## InAu8Pd2 (No. 12)
DFT (r2SCAN) results
electrons per atom (filled shells, Pd 4d): 9.5
band centre from the Fermi level (filled shells, Pd 4d): -2.20 eV
electrons per atom (filled shells, Au 5d): 9.7
band centre from the Fermi level (filled shells, Au 5d): -4.45 eV
electrons per atom (filled shells, In 5s): 1.3
band centre from the Fermi level (filled shells, In 5s): -6.45 eV

## Mn2Pt9Sb (P4/mmm)
DFT (r2SCAN) results
states at Fermi level with spin-orbit coupling: 0.67 per eV per atom

## Ag2Cs3HP4O14 (No. 2)
DFT (r2SCAN) results
energy above hull: 7 meV/atom
cohesive energy: 4.63 eV/atom
density: 3.91 g/cm³

## InPt4Eu (No. 216)
DFT (r2SCAN) results
theoretical band gap with spin-orbit coupling: 0.00 eV

## Al3La2Ge (No. 25)
DFT (r2SCAN) results
electrons per atom (filled shells, La 5d): 2.2
band centre from the Fermi level (filled shells, La 5d): -1.72 eV
electrons per atom (filled shells, La 4f): 0.1
band centre from the Fermi level (filled shells, La 4f): -1.64 eV
electrons per atom (filled shells, Al 3p): 2.2
band centre from the Fermi level (filled shells, Al 3p): -2.36 eV

## SnAlIn (No. 216)
DFT (r2SCAN) results
states at the Fermi level per eV per atom of its element (In 5s): 0.048
states at the Fermi level per eV per atom of its element (In 5p): 0.22
states at the Fermi level per eV per atom of its element (Al 3p): 0.090
states at the Fermi level per eV per atom of its element (Sn 5s): 0.051
states at the Fermi level per eV per atom of its element (Sn 5p): 0.15

## RbSrAs (P4/nmm)
r2SCAN+rVV10 results
nearest neighbours (Sr–As): 3.11 Å
nearest neighbours (Rb–As): 3.40 Å

## SnY6As2Te3 (No. 12)
r2SCAN+rVV10 results
bulk modulus: 69 GPa

## HfCu5Zn7 (Imm2)
DFT (r2SCAN) results
formation energy: -0.1 eV per atom

## ScPt5Al (P4/mmm)
DFT (r2SCAN) results
colour CIELAB (L*): 80
colour CIELAB (a*): 0.00
colour CIELAB (b*): -7
colour CIELAB (C*): 7

## BiAgSBr2 (No. 63)
r2SCAN+rVV10 results
mean electron effective mass: 0.33 electron masses

## Gd2GeBr2 (No. 164)
r2SCAN+rVV10 results
largest spin moment within a sphere: 7.04 μB

## Co5Si (Pmmn)
DFT (r2SCAN) results
nearest neighbours (Co–Co): 2.45 Å
nearest neighbours (Co–Si): 2.46 Å

## Na2GeO3 (No. 36)
GW (G₀W₀@r2SCAN) results
theoretical band gap: 6.3 eV

## Rb3Nb(O2)4 (I-42m)
DFT (r2SCAN) results
gap slope with pressure: 18.3 meV/GPa
theoretical gap slope with log volume: -0.61 eV
theoretical least direct gap slope with log volume: -0.94 eV
hydrostatic bulk modulus: 33.1 GPa

## Rh2ZnCuLa4O12 (No. 2)
r2SCAN+U results
electrons per atom (filled shells, La 5d): 1.1
band centre from the valence band top (filled shells, La 5d): -3.65 eV
electrons per atom (filled shells, La 4f): 0.2
band centre from the valence band top (filled shells, La 4f): -2.60 eV
electrons per atom (filled shells, Cu 3d): 9.2
band centre from the valence band top (filled shells, Cu 3d): -4.01 eV

## PaCs2At6 (No. 225)
r2SCAN+rVV10 results
mean electron effective mass: 7.00 electron masses

## Hg3Sr (No. 194)
DFT (r2SCAN) results
electrons per atom (filled shells, Hg 5d): 10
band centre from the Fermi level (filled shells, Hg 5d): -7.60 eV

## NbNi5Zn4 (P4/mmm)
DFT (r2SCAN) results
mean Bader basin volume (Nb): 13.8 Å³
mean Bader basin volume (Ni): 12.4 Å³
mean Bader basin volume (Zn): 11.2 Å³

## InZnMgLa (No. 216)
DFT (r2SCAN) results
bulk modulus: 52 GPa

## MnOHF (No. 160)
r2SCAN+U+rVV10 shifted to the HSE06 gap results
refractive index at 589 nm (across c): 1.59
refractive index at 589 nm (along c): 1.56

## Ba5AsI5 (No. 12)
r2SCAN+rVV10 results
nearest neighbours (Ba–As): 3.16 Å
nearest neighbours (Ba–I): 3.43 Å

## TaTiLa2N5 (No. 36)
DFT (r2SCAN) results
density: 7.72 g/cm³

## NiCaK2F6 (No. 225)
r2SCAN+U shifted to the HSE06 gap results
refractive index at long wavelengths: 1.45
electronic permittivity: 2.11
refractive index at 589 nm: 1.46
Abbe number: 92
onset of direct absorption at 1 per μm: 6.97 eV
theoretical onset above band gap: 0.25 eV